aqueous cleavage of the Si-O bond of SiF-O at a corner of the cube Si8O12, whose other corners bear H (a cluster model of SiO2) by F⁻, 3 further explicit waters, etchant at 1 mol/L, associative path by ωB97M-V/SMD//B3LYP-D4 (remark: this method missed its lab check) → electronic part (gas phase) of the Gibbs activation barrier at 25 °C -76.6 kJ mol⁻¹, solvation part of ΔG$_{act}$ (continuum model, T = 25 °C) 72.1 kJ mol⁻¹, zero-point vibrational energy (ZPVE) contribution to the Gibbs energy of activation at 25 °C 9.6 kJ mol⁻¹, thermal enthalpy contribution to the Gibbs free energy of activation at 25 °C -2.5 kJ mol⁻¹, entropic barrier −TΔS‡ at 25 °C 63.4 kJ mol⁻¹
amorphous In-Ga-Zn oxide (In:Ga:Zn = 5:1:6), Zn atom (bonded to 3 O; to 4 O without the defect; 3.60 Å from the defect) at interstitial H (charge -1; as a hydroxyl; nearest metals Zn at 2.3 Å, In at 2.5 Å, Ga at 2.8 Å, In at 3.0 Å and Zn at 3.2 Å) by r²SCAN (remark: not checked against measurements; a learned potential made the glass; it may ionize in a larger cell; metals trap two of the electrons, and in HSE06 such forms are almost never as stable as charge +1; includes a lasting rearrangement of the glass; without the cell's charged background, about 0.2 eV higher per unit of positive charge; with the core hole its sign may differ) → initial-state Zn 1s core-level shift (CLS) from the mean Zn binding energy in the defect-free film 0.71 eV, initial-state ΔBE(Zn 1s) vs. the same atom without the defect 0.38 eV
gas-phase dissociative ionization e⁻ + Mo(allyl)2 → Mo(allyl) + allyl⁺ + 2 e⁻ by CCSD(T)//ωB97X-D3(BJ) (remark: not checked against measurements; a ground state's spin is unsure) → minimum energy thermochemically required for the reaction at 0 K 11.37 eV
ordered In$_{0.25}$Al$_{0.75}$As (P$\bar{4}$3m), substitutional W on the Al site, an ordered alloy by r2SCAN with HSE06 band edges (remark: spin-orbit coupling matters here, and is left out; less sure for a partly filled d or f shell) → (0/+) level relative to the valence band maximum 1.28 eV, (0/+) level's depth below the conduction band minimum 0.87 eV, (−/0) level relative to the valence band maximum 1.98 eV, (−/0) level's depth below the conduction band minimum 0.17 eV
aqueous cleavage of the Zn-O bond of Zn(OH)(H2O)2-OIn(OH)2(H2O) (a cluster model of an oxide of In, Ga, Zn or Sn, such as IGZO or ITO) by HF with H3O⁺, 3 further explicit waters, etchant at 1 mol/L, its parts already together, an alternative to the lowest path found, a path on which the metal first binds the new group by ωB97M-V/C-PCM//B3LYP-D4 (remark: this method missed its lab check; the metal has fewer neighbors than in many solids, so may react far more easily than its film; the metal may hold too few waters; ωB97M-V's barriers on metals are below measured ones; forms with a further bridge, which can be much lower, were left out) → ΔG‡(25 °C, largest rise from reactants or any earlier minimum) 60.5 kJ mol⁻¹
reaction Rh(C2H4)2(acac)* → Rh(CH3C(O)CHC(CH2)O)(C2H4)2* + H* on Rh(111) precovered with 10.2 H per nm², 1.57 nm² cell, acac: acetylacetonate by harmonic transition-state theory on RPBE//rev-vdW-DF2 (remark: may be too fast, as any rise to the separated fragments isn't counted; the reactant is unbound in this method, so this means little) → base-10 logarithm of the forward reaction rate constant in s⁻¹ at 200 °C 8.0, base-10 logarithm of the forward reaction rate constant in s⁻¹ at 300 °C 8.9, base-10 logarithm of the forward reaction rate constant in s⁻¹ at 400 °C 9.5
SiOCN (amorphous, 11 at% H, model formula Si$_{40}$O$_{40}$N$_{18}$C$_{10}$H$_{14}$), one CO molecule, at one cell's bottleneck, in a ring of 8 Si, 2 C, 1 N and 5 O atoms, centred 1.94 Å from the nearest atom of the undisturbed glass, closest contact C to H 2.32 Å, at the transition state by r2SCAN+rVV10 (remark: the glass is a bond-switching model; for the intact gas, which may also react with the glass) → net Bader charge on the molecule -0.07 e, intramolecular bond distance 1.143 Å, largest shift in position of a host atom 1.38 Å, deformation energy of the glass 0.47 eV
transition state of the gas-phase addition Ta((CH3)3CN)(N(CH3)2)3 + BCl3 → Ta(BCl2NC(CH3)3)(N(CH3)2)3Cl, singlet path, step 2 of 2 by ωB97X-D3(BJ) → magnitude of ν$_{imag}$ 43 cm-1, length of the additional Ta-Cl bond between the two reactants 2.73 Å, Mayer bond order of the extra tantalum–chlorine bond connecting the two reactant fragments 0.40, net Hirshfeld charge on the first reactant moiety 0.20 e
GaAs (gallium arsenide), vacancy on the As sublattice paired with substitutional Sn on the Ga site, net spin 1 μB at charge +1 and 0 μB at charge 0, in a metastable form at charge +1 by HSE06 (remark: one charge is never the lowest (negative U)) → configuration-coordinate difference ΔQ between the q = +1 and q = 0 equilibrium geometries 7.76 amu^½ Å, largest single-atom relaxation between charge states +1 and 0 0.53 Å
fluorinated anatase TiO$_{2}$ (001) surface bearing 4.7 terminal F/nm², etch step HBr(g) → Br (on 1 Ti) + H (on 1 O), with the surface's Ti-F formed (HBr splitting its H-Br bond, starting over Ti and O), 1.28 nm² cell by r2SCAN+rVV10 (remark: the saddle covers only a later part of the step) → Bader charge of the reacting Ti atom at the transition state 2.36 e, Bader charge of the reacting O atom at the transition state -1.16 e, Bader charge of the reacting Br atom at the transition state -0.28 e, Bader charge of the reacting H atom at the transition state 0.31 e
a Si vacancy near the interface of SiO2 on Si(111), 8.0 Å into the Si from interface 1, at a site bonded to 4 Si by r²SCAN (remark: one site in one model; the same calculation in HSE06 missed its lab check) → trap energy E$_{T}$ − E$_{V}$ for the 0/-2 transition, referenced to the Si valence band 0.62 eV
amorphous In-Ga oxide (In:Ga = 1:1), O atom (bonded to 3 In and 1 Ga; 3.32 Å from the defect) at an O vacancy with one H 2.1 Å away (charge -1; as H on metal; the missing O was bonded to 1 In and 2 Ga; the metals nearest to the vacant site are Ga at 1.4 Å, In at 1.7 Å, Ga at 2.5 Å, Ga at 3.4 Å and Ga at 3.4 Å) by LAK on r2SCAN geometries (remark: such values missed their lab check; a learned potential made the glass; the structure isn't a minimum in HSE06; metals trap two of the electrons, and in HSE06 such forms are almost never as stable as charge +1) → ¹⁷O quadrupole coupling C_Q (eQV_zz/h) -3.50 MHz
TaAl$_{3}$ (tantalum trialuminide) (I4/mmm), D022 structure, under a constant hydrostatic pressure of 8 GPa, in shear on (001) along [010], other stresses relaxed, stress and strain counted from the hydrostatic state by r²SCAN → ΔH$_{strain}$ at 21% shear strain 238.5 meV/atom
additional C atom in a-Ru$_{70}$Ta$_{30}$, in one cell, at the most stable site, with nearby atoms Ru 2.05, Ru 2.11, Ru 2.13, Ru 2.16, Ta 2.35, Ru 2.36, Ta 2.49 Å away, without zero-point energy by PBEsol on rescaled r2SCAN geometries (remark: not checked against measurements; a learned potential made the glass) → E$_{sol}$ per atom at the most stable site, diamond reference -0.46 eV
bare, unpassivated (110) InP, surface In atom (bonded to 3 P, and to O of the adsorbate; 0.4 Å below the adsorbate-free surface's top heavy atom) beside intact adsorbed hexafluoroacetylacetone (enol), coverage 0.68 per nm² by PBEsol ΔSCF on r2SCAN+rVV10 geometries (remark: its lab check passed, but had no case like this) → E$_{B}$(In 3d5/2) − E$_{B}$(substrate In 3d5/2) -0.19 eV
amorphous Ga2O3, Ga atom (bonded to 5 O; 3.65 Å from the defect) at an O vacancy (charge +2; the missing O was bonded to 3 Ga; nearest metals Ga at 1.4 Å, Ga at 2.0 Å, Ga at 2.3 Å, Ga at 2.7 Å and Ga at 3.3 Å) by r²SCAN (remark: not checked against measurements; a learned potential made the glass; without the cell's charged background, about 0.2 eV higher per unit of positive charge; with the core hole its sign may differ) → initial-state Ga 1s core-level shift (CLS) from the mean Ga binding energy in the defect-free film -0.07 eV, initial-state ΔBE(Ga 1s) vs. the same atom without the defect -0.07 eV
single Ti atom adsorbed on the Cu(111) surface at a biaxial tensile strain of 3% by r2SCAN+rVV10 (remark: this method missed its lab check on metal adatoms) → atomic adsorption energy with respect to the isolated atom (negative means binding) -3.356 eV
amorphous In-Zn-O with In:Zn = 1:5, O atom (bonded to 2 In and 2 Zn; 2.90 Å from the defect) at an O vacancy holding one H (charge +1; as H on metal; the missing O was bonded to 4 Zn; nearest metals Zn at 1.9 Å, Zn at 2.0 Å, Zn at 2.0 Å, Zn at 2.6 Å and In at 3.0 Å) by r²SCAN (remark: such values missed their lab check; a learned potential made the glass; the sign means little, as η is near 1) → ¹⁷O quadrupole coupling C_Q (eQV_zz/h) 2.13 MHz, EFG asymmetry parameter η 0.97
amorphous In-Zn oxide (In:Zn = 1:1), O atom (bonded to 2 In and 2 Zn; 2.93 Å from the defect) at interstitial H (charge +1; as a hydroxyl; nearest metals Zn at 2.3 Å, Zn at 2.3 Å, Zn at 2.6 Å, In at 2.6 Å and In at 2.8 Å) by LAK on r2SCAN geometries (remark: such values missed their lab check; a learned potential made the glass) → ¹⁷O quadrupole coupling C_Q (eQV_zz/h) 2.53 MHz
zircon-type hafnium silicate, substitutional Ti on the Hf site paired with substitutional P on the Si site, charge 0, spin 1/2, about C2v symmetry, nucleus: O with 1 Si at 1.63 Å, 1 Ti at 2.09 Å and 1 Hf at 2.21 Å, 2.09 Å from the atom with the most spin, mean of 2 alike by r2SCAN on HSE06 geometries (remark: the sign means little, as η is near 1) → ¹⁷O C$_{Q}$ -2.62 MHz
Ge vacancy close to the interface of a Si$_{0.5}$Ge$_{0.5}$ epilayer pseudomorphically strained to Si(001), 7.7 Å into the Si0.5Ge0.5 from interface 1, at a site bonded to 3 Ge + 1 Si by r²SCAN (remark: one site in one model; a nearby site is lower; a lower state of another sort isn't counted; the same calculation in HSE06 missed its lab check) → U_eff = E(q+1) + E(q−1) − 2E(q) at q = +1 0.05 eV, U_eff = E(q+1) + E(q−1) − 2E(q) at q = 0 0.51 eV
the reaction SiClF3* → SiClF2* + F* on Si-terminated HfSi(210) (axes b < c < a) by harmonic transition-state theory on r2SCAN+rVV10//rev-vdW-DF2 (remark: the same calculation in rev-vdW-DF2 missed its lab check on barriers; DFT didn't follow the whole path) → base-10 logarithm of the forward reaction rate constant in s⁻¹ at 200 °C 9.2, base-10 logarithm of the forward reaction rate constant in s⁻¹ at 300 °C 9.7, base-10 logarithm of the forward reaction rate constant in s⁻¹ at 400 °C 10.0, log₁₀(k_−1/s⁻¹), reverse step, per site with θ = 1 for each reacting adsorbate, T = 300 °C -0.8, log10 of the reactive uptake coefficient per gas-surface collision at T = 300 °C -1.8
amorphous In-Zn-O with In:Zn = 2:1, O atom (bonded to 3 In at 2.08 to 2.18 Å), defect-free, quenched sample 4 by r2SCAN with semicore states (remark: such values missed their lab check; a learned potential made the glass) → ¹⁷O quadrupole coupling C_Q (eQV_zz/h) 4.48 MHz
SnF$_{4}$(001), reaction Sn(NMe2)3* + F* + Ga(NMe2)3(g) → Sn(NMe2)4* + GaF(NMe2)2(g) at a top Sn atom (originally bonded to 6 F), 1.65 nm² cell by HSE06-D3(BJ)//r2SCAN+rVV10 (remark: not checked against measurements; a state may be metastable) → reaction energy of ligand uptake -0.17 eV
HCl-covered tetragonal SrTiO$_{3}$(001), TiO$_{2}$-terminated, at 9.9 HCl per nm², starting from the bare surface, removal of one surface atom as H2O(g), 1.21 nm² cell by HSE06//r2SCAN+rVV10 (remark: not checked against measurements; a rebuilt layer, which a real surface needn't reach; an upper bound) → ΔE$_{removal}$ at the most favorable site found, with any ligands drawn from the surface 1.54 eV
Si dangling bond (backed by three Si) with added S near the interface of SiO2 on Si0.75Ge0.25(001) strained to Si, 0.8 Å into the Si0.75Ge0.25 from interface 2 by TASK (remark: one site in one model; one charge is only metastable; a lower structure may be missing; the passivant also bonds to other atoms; the defect moves or rebonds away from this site; a nearby site is lower; its depth differs with its charge; the same calculation in HSE06 missed its lab check) → Fermi level position above the Si$_{0.75}$Ge$_{0.25}$ VBM where the stable charge state changes between 0 and -1 1.10 eV
aqueous Mo–N bond cleavage by H2O in MoO$_{2}$(OH)-NHMoO$_{2}$OH (oxidized Mo nitride surface cluster), 3 further explicit waters, in pure water, hydrolysis by PBE0-D3(BJ)/SMD//B3LYP-D4 (remark: this method missed its lab check; the change with temperature is unreliable; the metal has fewer neighbors than in many solids, so may react far more easily than its film; the metal may hold too few waters; ωB97M-V's barriers on metals are below measured ones; forms with a further bridge, which can be much lower, were left out) → log10 of the Eyring rate constant per bond (s⁻¹) in pure water at 80 °C 12.4, log10 of the Eyring rate constant per bond (s⁻¹) in pure water at 160 °C 11.1
the gas-phase protolysis MoF5 + (CH3)3CNH2 → Mo((CH3)3CNH)F4 + HF by transition-state theory with Eckart tunneling on ωB97M-V//ωB97X-D3(BJ) (remark: this method missed its lab check on rates; overstated, as the saddle lies below the reactants) → log10 of the high-pressure-limit rate constant (cm³ molecule⁻¹ s⁻¹) at 100 °C -14.2, log10 of the high-pressure-limit rate constant (cm³ molecule⁻¹ s⁻¹) at 200 °C -14.5, log10 of the high-pressure-limit rate constant (cm³ molecule⁻¹ s⁻¹) at 300 °C -14.6, log10 of the high-pressure-limit rate constant (cm³ molecule⁻¹ s⁻¹) at 400 °C -14.7
F-decorated V_O near the interface between SiO$_{2}$ and GaN(1$\bar{1}$00), 0.7 Å into the amorphous SiO2 from interface 1 by TASK (remark: one site in one model; one charge is only metastable; the same calculation in HSE06 missed its lab check) → Fermi level position above the GaN VBM where the stable charge state changes between +1 and 0 3.13 eV
CoSi2 (Fm-3m), O trapped at a vacancy of Co, O next to 2 Si by r²SCAN → shortest O-Si interatomic distance 1.72 Å, distance from O to the nearest ideal Co lattice site (vacant) 1.00 Å
low-cristobalite SiO$_{2}$(101) with 4.9 single silanol groups per square nanometre, reaction O-Ta(NMe2)4* + O3 → O-Ta(NMe2)3(NMeCH2-OOOH)* (oxidant's insertion; following O-H* + Ta(NMe2)5 → O-Ta(NMe2)4* + HNMe2; the grafted Ta is bonded to one O of the surface), 1.63 nm² cell by transition-state theory on RPBE//r2SCAN+rVV10 (remark: not checked against measurements; a higher saddle may lie on the way; a spin crossing wasn't calculated; an electron probably moves on adsorption; its electronic state is in doubt; one determinant describes ozone poorly; the surface has already gained unpaired spins) → common logarithm of the rate constant in s⁻¹ for the adsorbed reactant to cross the barrier at 100 °C 4.2, common logarithm of the rate constant in s⁻¹ for the adsorbed reactant to cross the barrier at 200 °C 5.8, common logarithm of the rate constant in s⁻¹ for the adsorbed reactant to cross the barrier at 300 °C 6.9, common logarithm of the rate constant in s⁻¹ for the adsorbed reactant to cross the barrier at 400 °C 7.6
gas-phase ligand exchange NiH(tmeda)Cl + SiH4 → NiH2(tmeda) + SiH3Cl, tmeda: tetramethylethylenediamine by ωB97M-V//ωB97X-D3(BJ) (remark: not checked against measurements; a ground state's spin is unsure) → Δ$_{r}$H(298 K) 61.2 kJ mol⁻¹, ΔG of reaction at 100 °C and 1 bar 63.2 kJ mol⁻¹, ΔG of reaction at 200 °C and 1 bar 63.4 kJ mol⁻¹, ΔG of reaction at 300 °C and 1 bar 63.6 kJ mol⁻¹, ΔG of reaction at 400 °C and 1 bar 63.8 kJ mol⁻¹